When In2O3 (cubic, Ia-3) is measured, the electron mass is 0.3 m_e. We ran PBE on rhombohedral In2O3 and found that its CBM effective mass is 0.14 mₑ.